According to HSE06, rhombohedral Li$_{4}$CaSb$_{2}$ [R-3m, no. 166] has a volume of 22 Å³/atom. At the HSE06 level, monoclinic RbCrCl$_{3}$ [C2/c, no. 15] (remark: not the ground state) shows a lattice constant a of 12.43 Å, a lattice constant b of 7.132 Å, a lattice constant c of 12.98 Å, a density of 2.830 g/cm³, a mean distance to the nearest neighbour of 2.579 Å and a β of the conventional cell of 96.05 °. According to HSEsol, a neutral $\mathrm{V_{Si}}$ center (site 4 of 8) in monoclinic SnGe$_{5}$Si$_{8}$ [Cm, no. 8] (cell size N$_{atoms}$ = 42) has a calculated gap between filled and empty levels of 0.000 eV, a net spin moment of the cell of 0.000 μB and a largest spin moment on one atom of 0.000 μB. According to PBEsol, a slab cut parallel to the (11-20) plane of LaAgPb (thickness ≈ 7 Å) has a density of states within about 0.2 eV of the Fermi level of 0.815 states/eV per atom. According to r²SCAN, a neutral $\mathrm{Sr_{Mg}}$ center (8-fold site) in tetragonal Sr$_{4}$Mg$_{3}$Al [P4/mmm, no. 123] (cell size N$_{atoms}$ = 32) has a density of states within about 0.4 eV of the Fermi level of 0.761 states/eV per atom. At the optB88-vdW level, the (111) surface of Rb2WBr6 [Fm-3m] (11.9 Å film) shows a work function of 4.4 eV. At the HSE06 level, the (11-20) surface plane of rhombohedral ZrV$_{3}$C$_{4}$ [R-3m, no. 166] (thickness t = 4.5 Å) shows a calculated band gap of 0.0 eV. At the BEEF-vdW level, a neutral $\mathrm{Mn_{Rh}}$ center (next to 6 Ga and 2 Mn) in trigonal MnRh$_{3}$Ga$_{2}$ [P-3m1, no. 164] (36-atom cell, chemical potentials of the pure elements) (remark: doubtful: it includes the strain energy of another functional's geometry) shows a defect formation energy of 1.3 eV. At the PBEsol level, orthorhombic ordered Ba$_{0.25}$Sr$_{0.75}$O$_{2}$ [Fmmm, no. 69] shows an energy of mixing from SrO2 and BaO2 in the Immm structure of 7.766 meV/atom. According to PBEsol, a $\mathrm{Sn_{In}}$ center (site 4 of 6) in orthorhombic In$_{6}$GaPAs$_{6}$ [Imm2, no. 44] (1 of 12 replaced) has a calculated gap between filled and empty levels of 0.000 eV. At the HSE06+D3(BJ) level, a nanosheet of tetragonal Ta$_{3}$Te$_{2}$ [I4/mmm, no. 139] (N = 2 layers) shows a density of states within about 0.2 eV of the Fermi level of 0.408 states/eV per atom. According to PBEsol, the (11-20) surface plane of trigonal MgBeZnTe$_{3}$ [P3m1, no. 156] (thickness t = 4.2 Å) has an ionization energy of 5.7 eV. According to HISS, orthorhombic HfIrCoIn [Imm2, no. 44] has a calculated band gap of 0.0 eV. At the LDA level, Mg2Cd3STe4 [R3m] shows a mean electron mass of 0.10 m_e. At the HSE06 level, the (001) surface of CdHgTe2 [Pnma] (6.0 Å film) shows an ionization energy of 5.0 eV. According to PBEsol, the (100) surface plane of tetragonal SrCoNiP$_{2}$ [I-4m2, no. 119] (thickness t = 7.6 Å) has a density of states within about 0.2 eV of the Fermi level of 0.563 states/eV per atom and a largest spin moment on one atom of 0.000 μB.